Calculated properties

orthorhombic Fe2Pd3Pt2Ni (Amm2, No. 38) was studied in PET-OMat-S (machine-learned potential) (remark: without LO-TO splitting), where its highest optical phonon frequency at Γ equals 252 cm^-1.
Within PET-MAD-S 1.6+D3(BJ) (machine-learned potential), trigonal HgBe3S3Te (P3m1, No. 156) (remark: without LO-TO splitting) is found to have a highest optical phonon frequency at Γ of 634 cm^-1.
Within PBEsol, orthorhombic ordered Zn0.75Hg0.25Se (Pmm2, No. 25) (remark: without LO-TO splitting) is found to have a highest optical phonon frequency at Γ of 221 cm^-1.
rhombohedral SrHgS2O8 (R-3, No. 148) was studied in SevenNet-l3i5 (machine-learned potential) (remark: without LO-TO splitting), where its highest optical phonon frequency at Γ equals 1086 cm^-1.
Within MACE-MPA-0 (machine-learned potential), tetragonal Nb3Ni4 (I4/mmm, No. 139) (remark: without LO-TO splitting) is found to have a highest optical phonon frequency at Γ of 204 cm^-1.
Within rVV10, triclinic C10H2F4O2Te (P-1, No. 2) (remark: without LO-TO splitting) is found to have a highest optical phonon frequency at Γ of 3180 cm^-1.
Within SevenNet-0 (machine-learned potential), cubic HfVIr6 (Fm-3m, No. 225) (remark: without LO-TO splitting) is found to have a highest optical phonon frequency at Γ of 157 cm^-1.
Within PET-OMat-S (machine-learned potential), rhombohedral ordered Sn0.4Ge0.6Te (R-3m, No. 166) (remark: without LO-TO splitting) is found to have a highest optical phonon frequency at Γ of 156 cm^-1.
monoclinic Al2Si2O7 (P21/c, No. 14) was studied in PBEsol (remark: without LO-TO splitting), where its highest optical phonon frequency at Γ equals 1202 cm^-1.
inverse perovskite La3InN was studied in PET-OMat-S (machine-learned potential) (remark: without LO-TO splitting), where its highest optical phonon frequency at Γ equals 286 cm^-1.
monoclinic Sm2NiZnO6 (C2/m, No. 12) was studied in PET-OMat-S (machine-learned potential) (remark: without LO-TO splitting), where its highest optical phonon frequency at Γ equals 613 cm^-1.
Ba4SrPbN2Bi2 (Cmmm) was studied in SevenNet-0 (machine-learned potential) (remark: without LO-TO splitting), where its highest optical phonon frequency at Γ equals 327 cm^-1.
Within MACE-MPA-0 (machine-learned potential), tetragonal VCrPt6 (P4/mmm, No. 123) (remark: without LO-TO splitting) is found to have a highest optical phonon frequency at Γ of 200 cm^-1.
orthorhombic Ti2SiGeO8 (Pmma, No. 51) was studied in SevenNet-0 (machine-learned potential) (remark: without LO-TO splitting), where its highest optical phonon frequency at Γ equals 830 cm^-1.
Within PBEsol, monoclinic PbCoF4 (C2/m, No. 12) (remark: without LO-TO splitting) is found to have a highest optical phonon frequency at Γ of 433 cm^-1.
Within PBEsol, cubic Pb2TiSnO6 (Fm-3m, No. 225) (remark: without LO-TO splitting) is found to have a highest optical phonon frequency at Γ of 798 cm^-1.
Within EAM (force field), Co2Pd2Ni3 (C2/m) (remark: without LO-TO splitting) is found to have a highest optical phonon frequency at Γ of 256 cm^-1.
Within PBEsol, cubic ScPtCuSn (F-43m, No. 216) (remark: without LO-TO splitting) is found to have a highest optical phonon frequency at Γ of 221 cm^-1.
Within r²SCAN, orthorhombic YSc2Ge4 (Immm, No. 71) (remark: without LO-TO splitting) is found to have a highest optical phonon frequency at Γ of 260 cm^-1.
LaPd2GeSb (P4/nmm) was studied in PBEsol (remark: without LO-TO splitting), where its highest optical phonon frequency at Γ equals 233 cm^-1.
Within SevenNet-l3i5 (machine-learned potential), triclinic ScBiTe3 (P-1, No. 2) (remark: without LO-TO splitting) is found to have a highest optical phonon frequency at Γ of 214 cm^-1.
Within MACE-MPA-0+D3(BJ) (machine-learned potential), triclinic Y4Bi2Se9 (P-1, No. 2) (remark: without LO-TO splitting) is found to have a highest optical phonon frequency at Γ of 208 cm^-1.
Within r²SCAN, cubic VFe2Al (Fm-3m, No. 225) ((001)-plane biaxial strain: -0.5%) (remark: without LO-TO splitting) is found to have a highest optical phonon frequency at Γ of 400 cm^-1.
Within MACE-MPA-0 (machine-learned potential), Ti2Co4GaAl (P4/mmm) (remark: without LO-TO splitting) is found to have a highest optical phonon frequency at Γ of 351 cm^-1.